Simulation summary

compound & symmetry & system & theory & remark & result \\
\hline
substrate-free film of 6 cation layers cut parallel to (10-10) from a wurtzite-type ZnO crystal (P63mc) & - & 2×1 lateral cell (34 Å²), no adsorbates, 1 substitutional Mg at Zn sites, dopants in cation layer 1 from the surface & PBEsol on r²SCAN+rVV10 geometries & the same calculation in r2SCAN+rVV10 missed its lab check & segregation energy from the film center, negative if favorable 0.030 eV per Mg \\
rhenium & P6$_{3}$/mmc, No. 194 & substitutional iron impurity (Fe$_{\mathrm{Re}}$) & RPBE on r²SCAN geometries & - & local magnetic moment on Fe 1.04 μB \\
magnesium monoxide & Fm-3m, No. 225 & complex of lithium on the magnesium site and nitrogen on the oxygen site (Li$_{\mathrm{Mg}}$–N$_{\mathrm{O}}$), charge -1, spin 1/2, about C4v symmetry, nucleus: Mg with 5 O at 2.08 to 2.15 Å and 1 N at 2.10 Å, 2.1 Å from the atom with the most spin, mean of 4 alike & DD-PBE0 on HSE06 geometries & - & ²⁵Mg nuclear quadrupole coupling constant -5.78 MHz; N↑ − N↓ in the atom's Voronoi cell -0.002 electrons \\
structural model 3 of the Si(001)/SiO$_{2}$ interface & - & Si dangling bond (backed by three Si, a centre of the Pb family) near the interface, 0.9 Å into the Si from interface 1, total charge 0, reaction: Si-H + HCl → Si-Cl + H2 & RPBE & one path at one site in one model; not checked against measurements & forward activation energy 0.81 eV; backward barrier 1.59 eV; reaction energy ΔE$_{r}$ (E$_{FS}$ − E$_{IS}$) -0.77 eV \\
diamond-cubic Ge & Fd-3m & Cr on Ge's site, at the measured lattice, charge -1, spin 3/2, about C3v symmetry, nucleus: Ge with 3 Ge at 2.42 to 2.46 Å and 1 Cr at 2.46 Å, 2.46 Å from the atom with the most spin, mean of 3 alike & DD-PBE0 on HSE06 geometries & may be spin-contaminated; sensitive to the k-mesh & N↑ − N↓ in the atom's Voronoi cell -0.082 electrons \\
gaseous SF3Cl & - & name: chlorotrifluorosulfur & binary-encounter-Bethe (BEB) theory on G0W0 levels//ωB97X-D3(BJ) & not checked against measurements & σ$_{ion}$ (total, electron impact, 15 eV) 0.371 Å²; σ$_{ion}$ (total, electron impact, 20 eV) 1.85 Å²; σ$_{ion}$ (total, electron impact, 30 eV) 4.78 Å²; σ$_{ion}$ (total, electron impact, 50 eV) 7.85 Å²; σ$_{ion}$ (total, electron impact, 70 eV) 8.98 Å²; σ$_{ion}$ (total, electron impact, 100 eV) 9.34 Å² \\
niobium trialuminide & I4/mmm, No. 139 & zirconium diffusion by exchange with a vacancy, on the Al sublattice, in a pair with one Al vacancy & r²SCAN & this method missed its lab check & diffusion activation energy at constant vacancy concentration 1.30 eV \\
copper & Fm-3m, No. 225 & (100) cleavage through a layer of substitutional As on Cu sites, Γ_As = 3.92 nm⁻² (1 per 4 primitive 2D cells), cell charge q = 0, cleaved between atomic planes spaced by 1.79 Å & r²SCAN & not checked against measurements & W$_{sep}$(with As) − W$_{sep}$(pure) per As atom for rigid cleavage -1.14 eV; peak tensile stress in unrelaxed cleavage 18.8 GPa; relative shift of the maximum traction from the pure-crystal value -20.3 % \\
Si2N2O & Cmc21 & Sb migration by the interstitial mechanism, path: the lowest for long-range travel along one line, charge -1 & DD-r²SCAN & a rival form or path lies close; not checked against measurements & activation volume for migration (positive when the barrier increases with pressure) 8.6 Å³; strain derivative of the migration barrier for biaxial strain in the (001) plane (tensile positive) -134 meV/%; slope of the hopping barrier versus tensile strain for uniaxial loading along [100] 13 meV/% \\
aqueous [Ce(C3H2O4)3(H2O)2]³⁻ & - & square antiprismatic, doublet, ligand bound by 6 carboxyl O; ligand, in any protonation state: malonate & B3LYP-D4/C-PCM with 12 explicit outer waters & - & average Ce–O bond distance for coordinated carboxy groups 2.524 Å; average Ce–OH₂ bond length 2.588 Å; number of H-bonds donated to outer-shell waters 3; number of H-bonds accepted by the solute from the outer waters 13 \\
elemental tantalum & Im-3m, No. 229 & lithium diffusion by exchange with a vacancy, on the Ta sublattice, in a pair with one Ta vacancy & PBEsol on r²SCAN geometries & not checked against measurements & 3D migration barrier 0.83 eV; maximum saddle-point energy of the dopant-moving jumps, with the lowest dopant–vacancy pair as zero 0.34 eV; binding energy of the solute–vacancy pair (positive values mean binding) 0.25 eV \\
bare (0001) β-Si$_{3}$N$_{4}$ & - & N atom (in C8H19N2Si; bonded to C and Si, and to Si of the surface; N-C 1.53 Å, N-Si 1.84 Å, N-surface Si 1.77 Å) of reacted SiH2(NHtBu)2 (split into C8H19N2Si (on N and Si), H (on Si) and 2 × H (on N)), adsorbed at an areal density of 0.67/nm² & r²SCAN ΔSCF on r²SCAN+rVV10 geometries & its lab check passed, but had no case like this; the surface is metastable, as it has a lower form; other products may be lower & N 1s core ionization energy (relative to the vacuum level of the surface with no adsorbate, calibrated using one experimental peak) 403.30 eV; N 1s CLS relative to the substrate component 0.66 eV; initial-state component of the N 1s binding energy shift with respect to the substrate line 0.77 eV; final-state (screening) contribution to the N 1s binding energy shift from the substrate line -0.11 eV \\
a-GaZnO (Ga:Zn = 1:1) & - & O atom (neighbours Ga at 1.92 Å (which has 4 O), Zn at 2.00 Å (4 O), Zn at 2.01 Å (4 O), Zn at 2.15 Å (4 O); 3.04 Å from the defect) at an O vacancy (charge 0; the missing O was bonded to 2 Ga and 1 Zn; nearest metals Ga at 1.7 Å, Zn at 1.9 Å, Ga at 2.9 Å, Ga at 3.0 Å and Ga at 3.6 Å), broadened by 1 eV, energy scale aligned to the experimental peak of ZnO & r²SCAN with half a core hole & such values missed their lab check; a learned potential made the glass; includes a lasting rearrangement of the glass & O K-edge absorption onset at a cross section of 0.25 Mb 532.47 eV; center of mass of the O K-edge XAS spectrum between 528 and 548 eV 538.74 eV; position of the 1st of 3 absorption peaks at the O K edge 535.4 eV; energy of the 2nd of 3 maxima in the oxygen K-edge X-ray absorption spectrum 538.1 eV; O K-edge XANES peak position (peak 3 of 3) 546.0 eV \\
bare monoclinic HfO2(-111) & - & reaction ZnEt2 → ZnEt* + Et* (dissociative adsorption), 1.31 nm² cell & r²SCAN+rVV10 & - & saddle-point distance R(Zn···O) of the bond formed in the reaction 1.83 Å; saddle-point distance R(C···Hf) of the bond formed in the reaction 2.32 Å; TS bond length of the scissile Zn-C bond 2.79 Å \\
lead(II) zirconate & Pbam, No. 55 & iron on the zirconium site (Fe$_{\mathrm{Zr}}$) & HSE06 & - & shortest Fe–O bond length, q = +4 1.73 Å; off-centre displacement of the Fe atom at charge +4 0.09 Å; shortest Fe–O bond length, q = +3 1.76 Å; off-centre displacement of the Fe atom at charge +3 0.09 Å; shortest Fe–O bond length, q = -1 1.93 Å; off-centre displacement of the Fe atom at charge -1 0.09 Å \\
interstitial O near the interface of amorphous Al2O3 on amorphous In3GaZn2O8 & - & 2.5 Å into the amorphous In3GaZn2O8 from interface 2, bonded to 1 Ga + 2 In + 1 Zn at charge +1, bonded to 3 In + 1 Zn at charge -2 & HSE06 & one site in one model; shallow levels aren't counted; the defect moves or rebonds away from this site & preferred charge state for a Fermi level at the valence band top of amorphous In$_{3}$GaZn$_{2}$O$_{8}$ 1 e; stable defect charge for the Fermi level at the bottom of the conduction band of amorphous In$_{3}$GaZn$_{2}$O$_{8}$ -2 e \\
zinc-blende aluminium arsenide & F-43m, No. 216 & complex of oxygen on the arsenic site and silicon on the aluminum site (O$_{\mathrm{As}}$–Si$_{\mathrm{Al}}$), charge 0, C3v symmetry, local vibrational mode: the 2nd highest of 8, mostly of atoms other than the defect's O and Si & r²SCAN & may lie within the host's longitudinal optical band & proportion of the vibrational mode's kinetic energy carried by an Al neighbour 1.90 Å away from the O of the defect (greatest share of 3 such neighbours) 0.26; mode kinetic energy fraction on Al at 1.90 Å from the defect O atom (2nd highest value among 3 such neighbors) 0.26; fraction of the mode's kinetic energy on an Al atom 1.90 Å from the defect's O (3rd largest fraction among 3 such atoms) 0.26 \\
an O vacancy with added 2 H near the interface of SiO2 on the polar faces of Al0.25Ga0.75N & - & 1.0 Å into the amorphous SiO2 from interface 1, the metal face, (0001), of Al0.25Ga0.75N against SiO2 & HSE06 & one site in one model; includes a wider rearrangement of the stack; not checked against measurements & binding energy (positive if bound) relative to 2 separate atoms of interstitial H 3.8 Å into the amorphous SiO2 (Fermi level at mid-gap of Al0.25Ga0.75N) -1.02 eV \\
short-circuited ZrB$_{2}$(0001)/Hf$_{0.5}$Zr$_{0.5}$O$_{2}$(001)/ZrB$_{2}$(0001) capacitor with a polar Pca2_1 film and Zr-terminated electrodes & - & 8 cation planes thick, ordered alloy, AlB2-type ZrB2 strained to fit the film, abrupt single-domain model, polarization counted from cubic fluorite, polarized from bottom to top, with one O moved from the film's outermost layer into the electrode at the top interface, one per 79 Å², neutral cell, planes counted from the interface that the polarization points away from & r²SCAN+rVV10 & not checked against measurements; the moved atom left the layer that it was put in; the film became distorted at an interface & PDOS of cation plane 7 at the Fermi level 0.12 per eV per cation; PDOS of cation plane 8 at the Fermi level 0.21 per eV per cation \\
amorphous Ta2O5 & - & reaction Ta-O + H2S → Ta-SH + H-O of one molecule with one Ta-O bond, at one 1.84 Å bond picked for a low transition state, with the attacked Ta bonded to 6 O, and the leaving O to 2 Ta at an angle of 141° to the bond & r²SCAN+rVV10 & a learned potential made the glass; other bonds change too; the attacked bond doesn't fully break; a higher saddle may lie on the way & transition-state ΔZPE with respect to the free molecule and the bare glass 0.13 eV \\
amorphous Ga2O3 & - & Ga atom (bonded to 4 O at 1.82 to 1.90 Å), defect-free, quenched sample 5 & HSE06 on r²SCAN geometries & such values missed their lab check; a learned potential made the glass & ⁷¹Ga quadrupole coupling constant (C_Q) 11.2 MHz \\
SiF$_{3}$CH$_{3}$ adsorbed on Si-terminated ZrSi$_{2}$(021) (axes c < a < b) & - & - & rev-vdW-DF2 & - & r(C–H) within the adsorbate 1.10 Å; r(C–Si) within the adsorbate 1.83 Å; maximum Si-F bond length within the adsorbate 1.60 Å \\
a-InGaO (In:Ga = 3:1) & - & Ga atom (neighbours O at 1.83, 1.83, 1.84 and 1.87 Å; nearest metal Ga at 3.14 Å), defect-free, melt-quenched sample 6 & HSE06 ΔSCF on r²SCAN geometries & not checked against measurements; a learned potential made the glass & Ga 2p core-level binding energy shift relative to the Ga average in the defect-free film -0.11 eV \\
Ir(111) surface with a 1/4 ML (2×2) oxygen overlayer in fcc hollow sites & - & Cl atom (in Cl4Nb; bonded to Nb, and to Ir of the surface; Cl-Nb 2.52 Å, Cl-surface Ir 2.42 Å; one of 2 alike) of reacted NbCl5 (split into Cl4Nb (on Ir and O) and Cl (on Ir)), adsorbed at an areal density of 0.98/nm² & RPBE ΔSCF on r²SCAN+rVV10 geometries & its lab check passed, but had no case like this; other products may be lower & binding energy of the Cl 2p3/2 photoemission line (zero at the Fermi level, calibrated using one measured line) 198.16 eV \\